We ran r2SCAN molecular dynamics on the N PKA in Si$_{3}$N$_{4}$ (β-phase Si$_{3}$N$_{4}$, 46.9 eV primary knock-on atom from a site off the C$_{3}$ axes, 3-fold coordinated by Si, 182-atom simulation cell at 0 K, launched roughly 3° off the direction that compresses one of its bonds, 3° from head-on with a bonded neighbour, 90° to the c-axis, aimed to miss the Si atom 1.7 Å ahead by 0.1 Å, one run) and found that its recoil atom displacement after 2.66 fs is 0.64 Å, its recoil atom displacement after 3.6 fs is 0.79 Å, its recoil atom displacement after 5.36 fs is 0.83 Å, its recoil atom displacement after 8.17 fs is 0.60 Å, its recoil atom displacement after 12.01 fs is 0.31 Å and its recoil atom displacement after 17.83 fs is 0.73 Å.